First-principles data

* triclinic MnAg2TlCl6 [P1]: r²SCAN+U+rVV10 mean Bader basin volume (Tl) 30.7 Å³, mean Bader basin volume (Ag) 17.9 Å³, mean Bader basin volume (Mn) 11.6 Å³, mean Bader basin volume (Cl) 27.8 Å³
* rhombohedral DyRbO2 [R-3m]: r²SCAN shifted to the HSE06 gap refractive index at 589 nm (across c) 1.88, refractive index at 589 nm (along c) 1.81
* ScMg14Zn [P4/mmm]: DFT (r2SCAN) interband ε2 (3 eV) 5.1, interband ε2 (5 eV) 0.96
* tetragonal Sn3ZnRh4Sr2 [P-4m2]: DFT (r2SCAN) computed band gap with spin-orbit coupling 0.00 eV
* triclinic UGd3O7 [P-1]: r²SCAN+U magnetisation 0.58 T
* cubic Al2CuPd [Fm-3m]: DFT (r2SCAN) absorption of a small sphere in water (400 to 700 nm) 15 μm²/μm³, absorption of a small sphere in water (700 to 1350 nm) 8.5 μm²/μm³
* monoclinic Y2Se2S [C2/m]: r²SCAN+rVV10 shifted to the HSE06 gap refractive index at long wavelengths 2.45, electronic permittivity 6.00, refractive index at 589 nm 2.65, birefringence at long wavelengths 0.038, birefringence at 589 nm 0.083, onset of direct absorption at 1 per μm 2.79 eV
* Nd2OsO5 [I4/m]: DFT (r2SCAN) distance to the next valence band of its spin 0.87 eV
* monoclinic Ga2MgF6 [C2/c]: r²SCAN shifted to the HSE06 gap refractive index at 589 nm (at 31° from a) 1.49, refractive index at 589 nm (at 49° from c) 1.52, refractive index at 589 nm (along b) 1.53
* orthorhombic InBi2S4 [Pbam]: DFT (r2SCAN) resistivity times mean free path along worst axis 38.5 ×10⁻¹⁶ Ω m²
* TiMnB [P-62m]: DFT (r2SCAN) (remark: metallic, and in good metals electrons carry most of the heat) bulk over shear modulus 1.21, longitudinal sound speed 8.39 km/s, transverse sound speed 5.26 km/s, mean sound speed 5.80 km/s, Debye temperature 780 K, minimum lattice thermal conductivity 2.1 W/(m K)
* MAX-phase GaTi2C: DFT (r2SCAN) states at the Fermi level per eV per atom of its element (Ti 3d) 0.52, states at the Fermi level per eV per atom of its element (Ga 4s) 0.025, states at the Fermi level per eV per atom of its element (Ga 4p) 0.11, states at the Fermi level per eV per atom of its element (C 2p) 0.023